DFT results

FeCoNi₂ (No. 123) by GAM → magnetic moment per atom 1.5 μB/atom
BaSrC4 (C2/m), 2 + 2 superlattice by GGA-PBEsol (remark: doubtful) → directional harmonic mean hole mass ⟨1/mh*⟩⁻¹ 3.002 m_e
TiNbPt₂Si₂ (No. 26), superlattice period 1 + 1 by PET-OMat-S (machine-learned potential) → bulk modulus B0 202 GPa
GaAlSeS, two-dimensional (2D) nanosheet by r2SCAN+D3(BJ) (remark: doubtful) → VBM depth below vacuum 5.7 eV
ZrNb₂Mn (No. 123) by GGA-PBEsol → formation energy 0.0 eV per atom
Lu₂H₂ClI₃ (No. 156) by rVV10 → directional harmonic mean hole mass ⟨1/mh*⟩⁻¹ 1.159 m_e, arithmetic mean of the Voigt and Reuss shear moduli 17.05 GPa, VRH-averaged elastic modulus E 43.26 GPa, elastic tensor component C11 92.01 GPa, elastic tensor component C12 26.80 GPa, elastic tensor component C13 9.59 GPa
LuScMn₂Ru₂Si₄ (No. 21) by GGA-PBEsol → cell volume per atom 15 Å³/atom
Sc₂BiSb (No. 156), superlattice period 2 + 2 by WC → density of states within about 0.4 eV of the Fermi energy 0.281 states/eV per atom
Hf₃Te₂Se (No. 155) by GGA-PBEsol → cell volume per atom 21 Å³/atom
TiO (P-62m) by vdW-DF3-opt2 → density of states within about 0.4 eV of the Fermi energy 0.260 states/eV per atom
L12 VRh₃ by HSE (remark: doubtful: it includes the strain energy of another functional's geometry) → formation energy -0.5 eV per atom
ZrScCu4Ag6 (Pmm2), 1 + 1 superlattice by MS-PBEl (remark: doubtful: it includes the strain energy of another functional's geometry) → formation energy -0.1 eV per atom
TiIr₅ (No. 65) by r2SCAN-L → density of states within about 0.4 eV of the Fermi energy 0.824 states/eV per atom
TiAg (No. 51) by PBEsol+DMFT → highest long-lived on-site d-electron moment in the paramagnetic (PM) phase 0.673 μB, largest instantaneous d-shell moment m_inst 1.799 μB, quasiparticle mass enhancement 1.655
Pd₃Pt₃Cu₄ (No. 13), superlattice period 2 + 2 by GGA-PBEsol → cell volume per atom 14 Å³/atom
Al₂SeS (No. 67), superlattice period 2 + 2 by PET-OMAD-S (machine-learned potential) → formation energy -0.7 eV per atom
CrFeSiGe (P4/nmm), 1 + 1 superlattice by PBEsol+DMFT → calculated electronic band gap 0.0 eV
CoNiGa₂ (No. 123), superlattice period 4 + 4 by GGA-PBEsol → theoretical density 9.155 g/cm^3, average nearest-neighbor distance 2.470 Å, a-axis lattice constant 2.834 Å, lattice parameter c 23.22 Å, average distance from Co to its 8 nearest neighbors 2.463 Å, average distance from Ni to its 8 nearest neighbors 2.485 Å
antifluorite Mg₂C by DFT-LDA → cell volume per atom 13 Å³/atom
MnCo₂Sn (No. 123) by HSE → magnetic moment per atom 1.7 μB/atom; vs lab value: MnCo2Sn (L21): saturation moment per atom = 1.27 μB (spontaneous magnetisation at 4.2 or 5 K)
alpha-Ti (P63/mmc) by GGA-PBEsol → density of states within about 0.4 eV of the Fermi energy 1.293 states/eV per atom
V₂Co₃Rh₃ (No. 166), superlattice period 1 + 1 by r²SCAN → theoretical density 10.03 g/cm^3, average nearest-neighbor distance 2.569 Å, a-axis lattice constant 5.186 Å, lattice parameter c 12.53 Å, average distance from Co to its 12 nearest neighbors 2.581 Å, average distance from Rh to its 12 nearest neighbors 2.581 Å
Y₄Ru₂Zn₂BC (No. 51), superlattice period 2 + 2 by MACE-MPA-0 (machine-learned potential) → cell volume per atom 20 Å³/atom
Co3Ni3Pt2 (Pmmm), 1 + 1 superlattice by PBEsol+SOC → magnetic moment per atom 1.0 μB/atom
CoAgPtNiAl₄ (No. 25), superlattice period 2 + 2 by MACE-MPA-0 (machine-learned potential) → bulk modulus B0 158 GPa
MgHf₂ (No. 166) by HSE (remark: doubtful: it includes the strain energy of another functional's geometry) → formation energy 0.0 eV per atom
NbMoWAl (No. 123), superlattice period 1 + 1 by PET-MAD-S 1.6 (machine-learned potential) → cell volume per atom 16 Å³/atom
NiZn₃ (No. 139) by HSE → calculated electronic band gap 0.0 eV
HfVSe4 (P-3m1) by r2SCAN+rVV10 → density of states within about 0.4 eV of the Fermi energy 0.405 states/eV per atom, spin polarisation of the electronic states near the Fermi level 71.97 %, largest atomic spin magnetic moment 1.497 μB
KNaCu2Se2 (P-3m1) by GGA-PBEsol → arithmetic mean of the Voigt and Reuss shear moduli 24.52 GPa, VRH-averaged elastic modulus E 61.68 GPa, elastic tensor component C11 119.6 GPa, elastic tensor component C12 48.55 GPa, elastic tensor component C13 16.25 GPa, elastic tensor component C33 43.03 GPa
CsCl-type NdHg by GGA-PBEsol → a-axis lattice constant 3.777 Å, theoretical density 10.63 g/cm^3, average nearest-neighbor distance 3.271 Å, average distance from Hg to its 8 nearest neighbors 3.271 Å; vs lab value: a = 3.78 Å (CsCl type, 298 K)
ScAgCuIn (F-43m) by GGA-PBEsol → formation energy -0.3 eV per atom